BCl₃ on clean Ir(111), coverage 0.98 per nm², reacted: split into BCl2 (on Ir) and Cl (on Ir), 1 B-Cl bond opened
functional: vdW-DF2
remark: the same calculation in r2SCAN+rVV10 missed its lab check; other products may be lower
reactive adsorption energy from the gas (negative if exothermic): -0.72 eV

O3 adsorbed on bare In0.5Ga0.5As(110), coverage 0.69 per nm², reacted: split into O2 (on As and Ga) and O (on As and Ga), 1 O-O bond opened
functional: r2SCAN+rVV10
remark: this method missed its lab check; the alloy is an ordered stand-in; other products may be lower
reactive adsorption energy from the gas (negative if exothermic): -4.82 eV

WCl₆ adsorbed on hydroxylated m-HfO₂(1̄11), 2.3 terminal + 2.3 bridging OH nm⁻², coverage 0.76 per nm², reacted: split into WCl5 (on Hf and O) and Cl (on Hf), 1 W-Cl bond opened
functional: RPBE-D3//r2SCAN+rVV10
remark: not checked against measurements; other products may be lower
reactive adsorption energy from the gas (negative if exothermic): -2.83 eV

Sn(NMe2)4 adsorbed on amorphous SiO2 with 4.1 OH per nm², coverage 0.69 per nm², reacted: SnC8H25N4 (with H from the surface, on O)
functional: ωB97M-V//r2SCAN+rVV10
remark: the same calculation in r2SCAN+rVV10 missed its lab check; one small patch, and a learned potential made the glass; the surface is metastable, as it has a lower form; other products may be lower
reactive adsorption energy from the gas (negative if exothermic): -2.04 eV

CF₂/NiSi(010), clean surface, Pnma setting (b shortest), coverage 0.89 per nm², reacted: split into CF (on Ni and Si) and F (on Si), 1 C-F bond opened
functional: vdW-DF2
remark: not checked against measurements; the thin slab distorts; the surface is metastable, as it has a lower form; other products may be lower
reactive adsorption energy from the gas (negative if exothermic): -3.90 eV

tBuOH adsorbed on Si0.5Ge0.5(100)-(2×1), with one H on each dimer atom, coverage 0.82 per nm², reacted: split into C4H9O (on Si) and H (on Ge), 1 O-H bond opened
functional: ωB97M-V//r2SCAN+rVV10
remark: not checked against measurements; one random arrangement of the alloy; other products may be lower
reactive adsorption energy from the gas (negative if exothermic): -1.07 eV

PF5 adsorbed on hydroxylated α-Al2O3(0001), with 15.3 bridging OH per nm², coverage 0.73 per nm², reacted: split into POHF4 (with OH from the surface, unbound) and F (on Al), 1 P-F bond opened
functional: r2SCAN+rVV10
remark: not checked against measurements; other products may be lower
reactive adsorption energy from the gas (negative if exothermic): -1.75 eV

SiI₄ adsorbed on clean Si(100)-(2×2), primitive cell, buckled dimers, coverage 0.85 per nm², reacted: split into SiI2 (on Si) and 2 × I (on Si), 2 I-Si bonds opened
functional: ωB97M-V//r2SCAN+rVV10
remark: the same calculation in r2SCAN+rVV10 missed its lab check; other products may be lower
reactive adsorption energy from the gas (negative if exothermic): -4.28 eV

SiMe2Cl2 adsorbed on bare cubic TaN(100), distorted, coverage 0.65 per nm², reacted: split into SiC2H6Cl (on Ta) and Cl (on Ta), 1 Si-Cl bond opened
functional: r2SCAN+rVV10
remark: this method missed its lab check; the thin slab distorts; the surface is metastable, as it has a lower form; other products may be lower
reactive adsorption energy from the gas (negative if exothermic): -3.05 eV

clean beta-phase Ga₂O₃(010) substrate after CF₂ adsorption, coverage 0.73 per nm², reacted: split into CF (on Ga and O) and F (on Ga), 1 C-F bond opened
functional: rev-vdW-DF2//r2SCAN+rVV10
remark: not checked against measurements; the surface is metastable, as it has a lower form; other products may be lower
reactive adsorption energy from the gas (negative if exothermic): -4.10 eV

acetylacetone (enol) adsorbed on bare bixbyite Y2O3(111), coverage 0.52 per nm², reacted: split into C5H7O2 (on Y) and H (on O), 1 O-H bond opened
functional: rev-vdW-DF2//r2SCAN+rVV10
remark: other products may be lower
reactive adsorption energy from the gas (negative if exothermic): -3.03 eV

SiH₂Cl₂ on clean Ni(111), coverage 1.20 per nm², reacted: split into SiHCl (on Ni), H (on Ni) and Cl (on Ni), 1 Si-H and 1 Si-Cl bonds opened
functional: r2SCAN+rVV10
remark: this method missed its lab check
reactive adsorption energy from the gas (negative if exothermic): -2.85 eV